formula; symmetry; system; method; result
V2MoTe6; C2/m; uniaxial strain ∥ [010]: -2.25%; r²SCAN+D3(BJ); "largest Te–ligand distance in the first coordination shell 2.839 angstrom; ⟨ε⊥⟩ 0.570 %"
ordered Cd0.75Zn0.25Te; Amm2; uniaxial strain ∥ [100]: -1.5%; HSE06; "largest Te–ligand distance in the first coordination shell 2.853 angstrom; ⟨ε⊥⟩ 0.462 %"
Mg2CdZnTe4; Cm; uniaxial strain ∥ [010]: +0.75%; r²SCAN; "largest Te–ligand distance in the first coordination shell 2.839 angstrom; ⟨ε⊥⟩ -0.240 %"
CdZn3Se3Te; Cm; +1.5% uniaxial strain along [001]; HSE06; "largest Te–ligand distance in the first coordination shell 2.747 angstrom; ⟨ε⊥⟩ -0.442 %"
Cd2Hg2SeS2Te; Pm; uniaxial strain ∥ [010]: -1%; r²SCAN; "largest Te–ligand distance in the first coordination shell 2.838 angstrom; ⟨ε⊥⟩ 0.360 %"
CdAl2SeTe3; P1; -; r²SCAN; largest Te–ligand distance in the first coordination shell 2.842 angstrom
CuAlSTe; Cc; +1% biaxial strain parallel to (001); r²SCAN; "largest Te–ligand distance in the first coordination shell 2.621 angstrom; strain component in the direction normal to (001) -1.150 %"
NaYSeTe; I212121; -1.6% biaxial strain parallel to (001); r²SCAN; "largest Te–ligand distance in the first coordination shell 3.116 angstrom; strain component in the direction normal to (001) 5.913 %"
Rb2Li2TeSe; Imma; uniaxial strain ∥ [001]: -1%; r²SCAN; "largest Te–ligand distance in the first coordination shell 2.891 angstrom; ⟨ε⊥⟩ 0.257 %"
Mg3Te2S; Cc; pressure: 1 GPa; r²SCAN; "largest Te–ligand distance in the first coordination shell 2.788 angstrom; volume strain εV -2.171 %"
Cd3STe2; Imm2; -1% biaxial strain parallel to (001); HSE06; "largest Te–ligand distance in the first coordination shell 2.836 angstrom; strain component in the direction normal to (001) 1.345 %"
Sc2Te3 (scandium(III) telluride); C2/c; pressure: 4 GPa; r²SCAN; "largest Te–ligand distance in the first coordination shell 2.875 angstrom; volume strain εV -7.845 %"